Computed values

r2SCAN+rVV10 run on InFeTeO6 (P321), neutral oxygen vacancy finished: M_tot(with vacancy) − M_tot(pristine) = 0.00 μ_B